C-type Y₂O₃, F_O-Ca_Y associate, charge +1, spin 1/2, on the Y site with 6 O at a mean 2.28 Å, about C1 symmetry, nucleus: Y with 6 O at 2.22 to 2.31 Å, 2.31 Å from the atom with the most spin; DD-PBE0 on HSE06 geometries (remark: the isotropic part lacks core polarization); ⁸⁹Y isotropic hyperfine coupling constant 7.40 MHz; ⁸⁹Y uniaxial hyperfine constant (A∥ − a_iso)/2 -0.24 MHz